Simulation summary

SevenNet-l3i5 (machine-learned potential) run on La2AlGaO6 (P4/mmm), 1 + 1 superlattice finished: atomic volume = 11.5 A^3/atom
GGA-PBE run on ordered YTa0.5Nb0.5O4 (P1), 2/2 superlattice finished: atomic volume = 12.1 A^3/atom
SevenNet-0 (machine-learned potential) run on ordered Pb2CSn0.5Ge0.5 (P3m1), 1/1 superlattice finished: atomic volume = 26.0 A^3/atom
PET-OMAD-S (machine-learned potential) run on lithium copper titanium sulfide (Li2Cu2TiS4) (I-42m), 1/1 superlattice finished: atomic volume = 17.4 A^3/atom
GGA-PBEsol run on YNiIr intermetallic (Pma2), 2/2 superlattice finished: atomic volume = 16.1 A^3/atom
GGA-PBE run on lanthanum palladium germanide (LaPd2Ge2) (I4/mmm) finished: atomic volume = 19.8 A^3/atom
GGA-PBE run on cadmium mercury zinc selenide (CdHg2Zn3Se6) (Cm) finished: atomic volume = 26.9 A^3/atom
GGA-PBEsol run on ordered NiPtGe0.5Si1.5 (Pm), 2/2 superlattice finished: atomic volume = 13.7 A^3/atom
SevenNet-0 (machine-learned potential) run on Li4TeSeO6 (P1), 1/1 superlattice finished: atomic volume = 12.8 A^3/atom
GGA-PBEsol run on ordered Mg0.5Cd0.5SiAs2 (I-4) finished: atomic volume = 23.5 A^3/atom
EAM (force field) run on Fe2CoNi intermetallic (P4/mmm) finished: atomic volume = 11.4 A^3/atom
PET-OMAD-S (machine-learned potential) run on ordered Na0.5Li0.5Te (P3m1) finished: atomic volume = 27.8 A^3/atom
GGA-PBE run on Fe2CoAg intermetallic (Pmmm) finished: atomic volume = 13.3 A^3/atom
GGA-PBE run on ordered ZnTe0.25Se0.25S0.5 (P-4m2), 3/3 superlattice finished: atomic volume = 23.2 A^3/atom
MACE-MPA-0 (machine-learned potential) run on ordered Al0.5In0.5BN2 (P3m1), 3/3 superlattice finished: atomic volume = 9.4 A^3/atom
GGA-PBE run on NaBiTeSe (P3m1), 4 + 4 superlattice finished: atomic volume = 38.5 A^3/atom